1. LiLaSn2 [#63]: r2SCAN meta-GGA shear modulus G 29 GPa, Young's modulus of elasticity 75 GPa